Calculated properties

## HfTi<sub>2</sub>TaSi<sub>8</sub> [Pm], at 8 GPa
GGA-PBEsol results
calculated band gap: 0.00 eV

## KScO<sub>2</sub> [R-3m]
RPBE results
volume: 14.5 Å³/atom

## ZnAl2Se4 [Aem2]
PET-OMAD-S (machine-learned potential) results
energy relative to the I-4 order: 14.33 meV/atom

## LiBiO3 [R-3]
SevenNet-0 (machine-learned potential) results
lowest optical phonon at the zone centre (negative if imaginary): 84.00 cm⁻¹

## Fe<sub>4</sub>PtPdNi<sub>2</sub> [Pmm2], -4.5% biaxial strain in the (100) plane
GGA-PBEsol results
longest distance from Ni to its first shell of neighbours: 2.604 Å
strain normal to the (100) plane: 5.611 %

## In<sub>2</sub>NSb [Cm], -3.6% uniaxial strain along [100]
GGA-PBEsol results
energy relative to the unstrained cell: 8.341 meV/atom
uniaxial stress, positive in tension: -2.926 GPa

## In4Se3S [Pm-3m], +3% uniaxial strain along [111], other dimensions held
LDA results
remark: without LO-TO splitting
highest zone-center phonon frequency: 153 cm-1

## Mg<sub>2</sub>Co<sub>11</sub>In<sub>7</sub> [P2/m]
GGA-PBE results
volume: 15.8 Å³/atom

## AlCu [P4/mmm], +2% biaxial strain in the (110) plane
r²SCAN results
remark: without LO-TO splitting
highest zone-center phonon frequency: 254 cm-1

## otavite (CdCO3) [R-3c], +1.5% biaxial strain in the (10-10) plane, other dimensions held
GGA-PBEsol results
calculated band gap: 2.55 eV

## NbWCN [Pmma], -3% biaxial strain in the (001) plane
r²SCAN results
longest distance from W to its first shell of neighbours: 2.183 Å
strain normal to the (001) plane: 1.865 %

## CrCl<sub>2</sub> [Pnn2], -2.4% biaxial strain in the (001) plane
GGA-PBE results
hole mass (harmonic mean over directions): 4.913 m_e
largest spin moment on one atom: 3.558 μB
experimental value: unstrained CrCl2 (distorted rutile, Pnnm): ordered moment = 3.86 μB (for Cr)

## GeSb2Te4, sheet
GGA-PBE results
remark: without LO-TO splitting
highest zone-center phonon frequency: 184 cm-1

## ordered Na<sub>0.5</sub>Li<sub>0.5</sub>Cl [P4/mmm]
r²SCAN results
remark: doubtful
hole mass (harmonic mean over directions): 1.294 m_e

## ScIn<sub>3</sub>O<sub>6</sub> [R-3]
WC results
mean electron effective mass: 0.24 m_e

## SrCaRu<sub>2</sub>O<sub>6</sub> [Imm2], +1.5% uniaxial strain along [100]
GGA-PBEsol results
calculated band gap: 0.00 eV